DFT results

Crystal, System, Functional, Remark, Result
"OH/H-terminated Si0.5Ge0.5(100) (OH on Si and H on Ge in each dimer, alternating sides of the row)", "etch step (*Ge)2(*GeH)Si(OH) + HF(g) + HF(g) → (*Ge)(*GeH)SiF(OH) + *GeH + HF(g) (HF breaking the Si-Ge back bond, with a second HF as the proton's relay), 1.22 nm² slab cell, reaction at the Si with starting bonds of 1.66 Å to O and 2.39, 2.39 and 2.46 Å to Ge, of which the 2.39 Å one is cleaved", r²SCAN+rVV10, one random arrangement of the alloy, "shift in the out-of-plane dipole per cell relative to the pre-step surface (positive toward vacuum, after reaction and loss of any volatile product) -0.11 e Å"
amorphous Si3N4 with 4.3 NH2 and 4.3 NH per nm², "etch step (*N)2(*NH)Si(OH) + H2O(g) → (*N)2Si(OH)2···*NH2 (H2O adding across the Si-N back bond (to *NH)), at the Si that starts bonded to O at 1.64, N at 1.71, N at 1.79 and N at 1.86 Å, 1.16 nm² cell", r²SCAN+rVV10, "one patch of a glass that a learned potential made; one site of one small amorphous model; other bonds change too; the surface is metastable, as it has a lower form", change in surface-normal dipole per cell at the TS vs. the pre-reaction surface (outward positive) -0.05 e Å; Hirshfeld charge of the reacting Si in the TS 0.54 e; Hirshfeld charge of the reacting N in the TS -0.25 e; Hirshfeld charge of the reacting O in the TS -0.27 e; Hirshfeld charge of the reacting H in the TS 0.10 e
α-cristobalite SiO2(101) with 4.9 single silanols per nm², "etch step (*NH)SiF3 + HF(g) → *NH2 + SiF4(g) (HF breaking the last Si-N back bond), 1.63 nm² cell", r²SCAN+rVV10, the reference surface relaxed to a lower form, "shift in the out-of-plane dipole per cell relative to the pre-step surface (positive toward vacuum, after reaction and loss of any volatile product) 0.23 e Å"
H-terminated Si(001)-(2×1) slab with both in-plane lattice constants changed by +1.5%, "neutral Sb atom on Si's site, 2.44 nm² surface cell", r²SCAN+rVV10, -, "change in the cell's outward dipole (with Sb in the top atomic layer, from the slab with Sb in the ninth atomic layer) 0.50 e Å; change in the cell's outward dipole (with Sb in the second atomic layer, from the slab with Sb in the ninth atomic layer) 0.36 e Å; change in the cell's outward dipole (with Sb in the top atomic layer, without that site's H, from the slab with Sb in the ninth atomic layer) 0.09 e Å"
bare Si(100) in the buckled-dimer p(2×2) phase, "reaction SiH2I2 → SiH2I* + I* (dissociative adsorption), 1.18 nm² surface cell", r²SCAN+rVV10, -, "Δμ (outward, per cell), adsorbed products minus pre-step surface 0.26 e Å"
Ge(110) surface with each topmost Ge atom bonded to one F atom, "etch step (*Ge)(*GeF)GeF2 + HCl(g) → (*Ge)GeClF2 + *GeHF (HCl breaking the Ge-Ge chain bond; once the site has reacted with 1 F2), 1.36 nm² supercell", r²SCAN+rVV10, -, "change in surface-normal dipole per cell at the TS vs. the pre-reaction surface (outward positive) 0.48 e Å; Hirshfeld charge of the reacting Cl in the TS 0.11 e; Hirshfeld charge of the reacting H in the TS 0.07 e; out-of-plane dipole change per cell with the reaction products still adsorbed (relative to the surface before reaction, positive outwards) 0.21 e Å"
hydroxylated monoclinic ZrO2 (001) with a bridging OH density of 7.5 nm⁻², "reaction O-AlMe(OiPr)* + H2O → O-Al(OH)(OiPr)* + CH4 (co-reactant's ligand exchange; following O-H* + AlMe2(OiPr) → O-AlMe(OiPr)* + CH4; the grafted Al is bonded to two O and one OH of the surface), 1.07 nm² surface cell", r²SCAN+rVV10, -, "shift in the cell's dipole toward the vacuum after the step and purge of any gaseous product, referenced to the pre-step surface 0.33 e Å"
amorphous Al2O3 with no adsorbates or capping groups, "etch step *AlBr2 + HBr(g) → *AlBr2-Br + H (on 1 Br) (HBr splitting its H-Br bond; once the site has reacted with 2 HBr), before the step the site Al has bonds of 1.70, 1.78 and 1.83 (to O) and 2.29 Å (to Br), 1.11 nm² slab cell", r²SCAN+rVV10, one patch of a glass that a learned potential made; the product is barely a minimum; the reference surface relaxed to a lower form; the site starts with other ligands than the equation's, "out-of-plane dipole change per cell with the reaction products still adsorbed (relative to the surface before reaction, positive outwards) -0.19 e Å"